Simulation summary

With r2SCAN on r2SCAN+rVV10 geometries, we obtain for a surface Cu atom (bonded to 8 Cu, and to C of the adsorbate; 0.1 Å above the adsorbate-free surface's top heavy atom; one of 2 alike) beside the adsorbed product of the step ZnEt2 → ZnEt* + Et* on clean Cu(100) surface (coverage 0.99 per nm²) (remark: the product may have lower forms) a ground-state q_Bader(Cu) of 0.15 e and a Q_Bader of Cu (final state, incl. core-hole charge) of 0.64 e.

With r²SCAN, we obtain for the Cl_O–H_i pair in cuprite Cu2O (charge 0) a Bader effective charge of an individual Cu atom at a distance of 1.9 Å from the defect center of 0.43 e, a Bader effective charge of an individual Cu atom at a distance of 2.2 Å from the defect center of 0.48 e, a Bader effective charge of an individual Cu atom at a distance of 2.3 Å from the defect center of 0.48 e, a Bader effective charge of an individual Cu atom at a distance of 2.5 Å from the defect center of 0.40 e, a q_Bader(Cu) averaged over 2 atoms 3.2 Å from the defect center of 0.56 e and a Bader effective charge of an individual O atom at a distance of 3.5 Å from the defect center of -1.09 e.